First-principles data

| compound | space group | theory | remark | result | experiment |
|---|---|---|---|---|---|
| tetragonal CdAs<sub>2</sub> (100) on top of orthorhombic FeSi<sub>2</sub> (010) | - | r²SCAN+rVV10 | - | work of separation 1.67 J/m2; minimum distance across the interface d<sub>min</sub> 2.31 angstrom; interfacial dipole -1.19 eV | - |
| Fm-3m Na2O(111) on Fm-3m CaF2(111), fit 2 | - | r²SCAN+rVV10 with HSE06 band edges | - | ΔE<sub>v</sub> (Na<sub>2</sub>O relative to CaF<sub>2</sub>) 5.70 eV; ΔE<sub>c</sub> (Na<sub>2</sub>O relative to CaF<sub>2</sub>) -0.203 eV | - |
| hexagonal TaS<sub>2</sub> (0001) on top of orthorhombic BiTaO<sub>4</sub> (010) | - | r²SCAN+rVV10 | this method failed a lab check: work of separation | work of separation 0.285 J/m2 | - |
| Fm-3m Pt(100) on Pmn21 AgCd2GaS4(010), fit 3 | - | r²SCAN+rVV10 | this method failed a lab check: work of separation | work of separation 1.86 J/m2 | - |
| Pm-3n Nb3Au(111) on R-3m NiBr2(0001) | - | r²SCAN+rVV10 | this method failed a lab check: work of separation | work of separation 1.00 J/m2 | - |
| rutile-type IrO<sub>2</sub> (110) on top of cubic HfN (100) | - | r²SCAN+rVV10 | - | work of separation 4.53 J/m2; minimum distance across the interface d<sub>min</sub> 2.10 angstrom; contact potential difference Φ(IrO<sub>2</sub>) − Φ(HfN) 3.90 eV | - |
| Ni<sub>2</sub>HfSb | P6<sub>3</sub>/mmc | r²SCAN | - | incompressibility 165 GPa | - |
| orthorhombic Bi<sub>2</sub>SiO<sub>5</sub> (100)/monoclinic HfS<sub>3</sub> (001) heterostructure | - | r²SCAN+rVV10 with HSE06 band edges | - | ΔE<sub>v</sub> (Bi<sub>2</sub>SiO<sub>5</sub> relative to HfS<sub>3</sub>) -1.08 eV; ΔE<sub>c</sub> (Bi<sub>2</sub>SiO<sub>5</sub> relative to HfS<sub>3</sub>) 0.723 eV | - |
| P-3m1 Ta2C(0001) on P63/mmc WS2(0001) | - | r²SCAN+rVV10 with HSE06 band edges | this method failed a lab check: a barrier's change between two metals on one substrate | n-type Schottky barrier 0.739 eV; p-type Schottky barrier 0.765 eV | - |
| Sc4Ga2O | I4/mmm | r²SCAN | - | magnetic moment 0.00 μB/atom | - |
| tetragonal CoPt (101) on top of D03 LaMg<sub>3</sub> (111) | - | r²SCAN+rVV10 | - | work of separation 3.15 J/m2; minimum distance across the interface d<sub>min</sub> 2.56 angstrom; contact potential difference Φ(CoPt) − Φ(LaMg<sub>3</sub>) 1.41 eV | - |
| Pd2Si | P-62m | r²SCAN | - | crystal density 9.45 g/cm^3; energy above the convex hull of competing phases -102 meV/atom; atomization energy per atom 4.97 eV atom⁻¹; DOS at E<sub>F</sub> 0.19 per eV per atom | density 9.589 g/cm³ (Fe2P type, X-ray density) |